{"formula": "MnGeSi2N5", "sg": "P21/m, No. 11", "xc": "r2SCAN meta-GGA", "heat of formation [eV/atom]": -0.8}
{"formula": "BaTi5Al3", "sg": "P21/m, No. 11", "xc": "r2SCAN meta-GGA", "heat of formation [eV/atom]": -0.2}
{"formula": "NiCu2GeP4", "sg": "P21, No. 4", "xc": "r2SCAN+rVV10", "heat of formation [eV/atom]": -0.2}
{"formula": "Mg2CrBi", "sg": "P-1, No. 2", "xc": "r2SCAN+rVV10", "heat of formation [eV/atom]": -0.1}